formula  symmetry  functional  TDDFT ⟨E_abs⟩ of the F center [eV]  TDDFT transition energy of the lowest F-center sub-band [eV]  F-center band splitting (TDDFT) [eV]
Cs6SeI4  R-3c, No. 167  TDDFT on the F centre (PBE0, in an embedded cluster)  1.51  1.32  0.44
Na3SI  Pnma, No. 62  TDDFT on the F centre (PBE0, in an embedded cluster)  2.08  2.023  0.09
MgCa3O4  Pm-3m, No. 221  TDDFT on the F centre (PBE0, in an embedded cluster)  3.89  3.89  0.00
Ca4TeS3  Pm-3m, No. 221  TDDFT on the F centre (PBE0, in an embedded cluster)  2.84  2.84  0.00
Cs4MgCl6  R-3c  TDDFT on the F centre (PBE0, in an embedded cluster)  2.14  1.89  0.54
K3I2Br  P-3m1, No. 164  TDDFT on the F centre (PBE0, in an embedded cluster)  2.09  1.95  0.22
Cs6SI4  R-3c, No. 167  TDDFT on the F centre (PBE0, in an embedded cluster)  1.58  1.39  0.44